First-principles data

We ran PBE0-D3(BJ) on the gas-phase reaction Mo(CH2CHCH2)4 → Mo(CH2CHCH2)2(CH2CHCH) + CH3CHCH2 (remark: not checked against measurements) and found that its reaction enthalpy at 298 K is 153.7 kJ/mol and its reaction entropy at 298 K and 1 bar is 240 J/(mol K).
When the homogeneous gas-phase silylation step TiBr4 + Si2Cl6 → Ti(SiCl3)Br3 + SiBrCl3 is calculated with PBE0-D3(BJ)//ωB97X-D3(BJ) (remark: not checked against measurements), the reaction enthalpy at 298 K is 73.9 kJ/mol.
When the gas-phase reaction Ti(NEt2)4 + H2O → Ti(NEt2)3(OH) + HNEt2 is calculated with ωB97M(2)//PBE0-D3(BJ) (remark: not checked against measurements), the reaction enthalpy at 298 K is -62.4 kJ/mol.
When the gas-phase abstraction WH2Cp2 + OH → WHCp2 + H2O is calculated with PW6B95-D3(BJ)//ωB97X-D3(BJ) (remark: the same calculation in ωB97M-V missed its lab check on transition metals' reaction enthalpies; strong spin-orbit coupling is left out), the reaction enthalpy at 298 K is -181.1 kJ/mol.
We ran ωB97M-V//ωB97X-D3(BJ) on the gas-phase protolysis Ir(acac)(CO)2 + HN(CH3)2 → Ir(N(CH3)2)(CO)2 + Hacac (Hacac: acetylacetone (enol), acac: acetylacetonate) (remark: this method missed its lab check on transition metals' reaction enthalpies) and found that its reaction enthalpy at 298 K is 128.5 kJ/mol, its Gibbs energy of reaction at 100 °C and 1 bar is 120.3 kJ/mol, its Gibbs energy of reaction at 200 °C and 1 bar is 118.1 kJ/mol, its Gibbs energy of reaction at 300 °C and 1 bar is 115.8 kJ/mol and its Gibbs energy of reaction at 400 °C and 1 bar is 113.4 kJ/mol.
When the gas-phase reaction SiEt4 + H2O → SiEt3(OH) + C2H6 is calculated with r2SCAN-D4//PBE0-D3(BJ), the reaction enthalpy at 298 K is -107.0 kJ/mol.
We ran CCSD(T)//PBE0-D3(BJ) on the gas-phase reaction SiH3(NEt2) + NH3 → SiH2(NH2)(NEt2) + H2 and found that its reaction enthalpy at 298 K is -56.4 kJ/mol.
When the homogeneous gas reaction InCl3 + SiH2 → In(SiH2Cl)Cl2 (bond insertion) is calculated with PBE0-D3(BJ)//ωB97X-D3(BJ), the reaction enthalpy at 298 K is -271.3 kJ/mol.
When the gas-phase reaction cyclo[CH2CH2CH2CH2CHCH] → cyclo[CCHCH2CH2CH2CH] + H2 is calculated with PBE0-D3(BJ) (remark: not checked against measurements), the reaction enthalpy at 298 K is 307.6 kJ/mol and the reaction entropy at 298 K and 1 bar is 135 J/(mol K).
We ran ωB97M-V//ωB97X-D3(BJ) on the gas-phase reaction of RhCl3 with HCl giving the oxidative-addition product RhHCl4 (remark: this method missed its lab check on transition metals' reaction enthalpies; a ground state's spin is unsure; a species has a lower, rearranged form) and found that its reaction enthalpy at 298 K is 85.3 kJ/mol, its Gibbs energy of reaction at 100 °C and 1 bar is 134.4 kJ/mol, its Gibbs energy of reaction at 200 °C and 1 bar is 147.3 kJ/mol, its Gibbs energy of reaction at 300 °C and 1 bar is 160.1 kJ/mol and its Gibbs energy of reaction at 400 °C and 1 bar is 172.6 kJ/mol.
We ran ωB97M(2)//PBE0-D3(BJ) on the gas-phase reaction Ta(OEt)5 → Ta(OH)(OEt)4 + C2H4 (remark: not checked against measurements) and found that its reaction enthalpy at 298 K is 67.0 kJ/mol.
We ran PBE0-D3(BJ) on the gas-phase reaction Nb(CH3O)5 → Nb(CH3O)3(HCHO) + CH3OH (remark: not checked against measurements) and found that its reaction enthalpy at 298 K is 150.6 kJ/mol and its reaction entropy at 298 K and 1 bar is 161 J/(mol K).
When the gas-phase abstraction Pt(CH3)2(cod) + CH3 → Pt(cyclo[CH2CH2CHCHCH2CHCHCH])(CH3)2 + CH4 (cod: 1,5-cyclooctadiene) is calculated with ωB97M-V//ωB97X-D3(BJ) (remark: this method missed its lab check on transition metals' reaction enthalpies), the reaction enthalpy at 298 K is -65.0 kJ/mol, the Gibbs energy of reaction at 100 °C and 1 bar is -67.4 kJ/mol, the Gibbs energy of reaction at 200 °C and 1 bar is -67.8 kJ/mol, the Gibbs energy of reaction at 300 °C and 1 bar is -68.2 kJ/mol and the Gibbs energy of reaction at 400 °C and 1 bar is -68.5 kJ/mol.
When the gas-phase reaction CH3CH2OH + SiCl(OSiH3)3 → HCl + Si(OSiH3)3(OCH2CH3) (second reactant: a molecular model of a chloride; surface modeled: silica) is calculated with PBE0-D3(BJ)//ωB97X-D3(BJ) (remark: not checked against measurements), the reaction enthalpy at 298 K is -15.3 kJ/mol.
When the gas-phase reaction CH3CH2CH3 → C2H5 + CH3 is calculated with r2SCAN-D4//PBE0-D3(BJ), the reaction enthalpy at 298 K is 335.0 kJ/mol.
When the gas-phase protolysis WH2Cp2 + CH3OH → WH2(CH3O)Cp + CpH is calculated with r2SCAN-D4//ωB97X-D3(BJ) (remark: the same calculation in ωB97M-V missed its lab check on transition metals' reaction enthalpies), the reaction enthalpy at 298 K is 113.6 kJ/mol.
When the gas-phase reaction ZnEt2 + H2S → ZnEt(SH) + C2H6 is calculated with PBE0-D3(BJ) (remark: not checked against measurements), the reaction enthalpy at 298 K is -126.1 kJ/mol and the reaction entropy at 298 K and 1 bar is 3 J/(mol K).
We ran ωB97M(2)//PBE0-D3(BJ) on the gas-phase reaction SiF3CH3 → CH3F + SiF2 (remark: not checked against measurements) and found that its reaction enthalpy at 298 K is 395.3 kJ/mol.
We ran optB88-vdW//PBE0-D3(BJ) on the gas-phase reaction cyclo[C(CH3)(SiCl3)CHCHCHCH] → cyclo[C(CH2)CHCHCHCH] + SiHCl3 (remark: not checked against measurements) and found that its reaction enthalpy at 298 K is 118.0 kJ/mol.
We ran r2SCAN-D4//PBE0-D3(BJ) on the gas-phase reaction SiH2Me2 + HF → SiHMe2F + H2 and found that its reaction enthalpy at 298 K is -139.5 kJ/mol.
We ran ωB97M-V//ωB97X-D3(BJ) on the exchange reaction TiI4(g) + AlH3(g) → TiHI3(g) + AlH2I(g) (remark: not checked against measurements) and found that its reaction enthalpy at 298 K is 5.2 kJ/mol, its Gibbs energy of reaction at 100 °C and 1 bar is -10.5 kJ/mol, its Gibbs energy of reaction at 200 °C and 1 bar is -15.4 kJ/mol, its Gibbs energy of reaction at 300 °C and 1 bar is -20.6 kJ/mol and its Gibbs energy of reaction at 400 °C and 1 bar is -25.8 kJ/mol.
We ran r2SCAN-D4//ωB97X-D3(BJ) on the abstraction reaction TiCl4 + H → TiCl3 + HCl in the gas phase (remark: the same calculation in ωB97M-V missed its lab check on transition metals' reaction enthalpies) and found that its reaction enthalpy at 298 K is -26.3 kJ/mol.
We ran ωB97M(2)//PBE0-D3(BJ) on the gas-phase reaction La(acac)3 + H2O → La(OH)(acac)2 + Hacac (acac: acetylacetonato) (remark: not checked against measurements) and found that its reaction enthalpy at 298 K is 85.3 kJ/mol.
We ran r2SCAN-D4//PBE0-D3(BJ) on the gas-phase reaction Al(CH3CH(CH2)CH3)2(CH2CHCH2) → Al(CH3CH(CH2)CH3)(CH2CHCH2) + CH3CH(CH2)CH3 (remark: not checked against measurements) and found that its reaction enthalpy at 298 K is 278.9 kJ/mol.
When the gas-phase protolysis Al(N(CH3)2)3 + HCl → Al(N(CH3)2)2Cl + HN(CH3)2 is calculated with PBE0-D3(BJ)//ωB97X-D3(BJ), the reaction enthalpy at 298 K is -83.7 kJ/mol.
When the gas-phase reaction RhH(PF3)4 + NH3 → Rh(NH2)(PF3)4 + H2 is calculated with ωB97M-V//PBE0-D3(BJ) (remark: not checked against measurements; a species has a lower, rearranged form), the reaction enthalpy at 298 K is 294.6 kJ/mol, the Gibbs energy of reaction at 298 K and 1 bar is 290 kJ/mol, the Gibbs energy of reaction at 500 K and 1 bar is 288 kJ/mol and the Gibbs energy of reaction at 700 K and 1 bar is 285 kJ/mol.
We ran PBE0-D3(BJ) on the gas-phase reaction SiCl3N(C(CH3)(NCH(CH3)2))(CH(CH3)2) → SiCl3N(C(CH3)(NCHCH3))(CH(CH3)2) + CH3 (remark: not checked against measurements) and found that its reaction enthalpy at 298 K is 304.5 kJ/mol and its reaction entropy at 298 K and 1 bar is 188 J/(mol K).
We ran RPBE//PBE0-D3(BJ) on the gas-phase reaction Ir(acac)(cod) → Ir(cyclo[CH2CH2CHCHCH2CHCHCH])(acac) + H (acac: acetylacetonate, cod: 1,5-cyclooctadiene) (remark: not checked against measurements) and found that its reaction enthalpy at 298 K is 346.5 kJ/mol.
When the gas-phase reaction SiCl3N(CH3)2 → CH3NCH2 + SiHCl3 is calculated with r2SCAN+rVV10//PBE0-D3(BJ) (remark: not checked against measurements), the reaction enthalpy at 298 K is 172.5 kJ/mol.
We ran CCSD(T)//PBE0-D3(BJ) on the gas-phase reaction RhCl3 + NH3 → RhCl2(NH2) + HCl (remark: not checked against measurements; a ground state's spin is unsure) and found that its reaction enthalpy at 298 K is -10.5 kJ/mol.
We ran PBE0-D3(BJ) on the gas-phase reaction ZrCl3(NHtBu) → ZrCl3(NH2) + Me2C=CH2 (remark: not checked against measurements) and found that its reaction enthalpy at 298 K is 84.9 kJ/mol and its reaction entropy at 298 K and 1 bar is 202 J/(mol K).
When the gas-phase reaction Si(CH3)3(N(C(CH3)(NCH3))(CH3)) → CH3NC(CH3)NCH2 + SiH(CH3)3 is calculated with r2SCAN+rVV10//PBE0-D3(BJ) (remark: not checked against measurements), the reaction enthalpy at 298 K is 182.8 kJ/mol.